monoclinic Ag$_2$S$_3$Si (Cc, no. 9) was studied in a thermal average over PBEsol's bands (fitted to HSE06's), where its electron conductivity effective mass equals 0.25 m_e.

trigonal GeInSe$_3$ (P-31m, no. 162) was studied in a thermal average over PBEsol's bands (fitted to HSE06's), where its electron conductivity effective mass equals 0.16 m_e.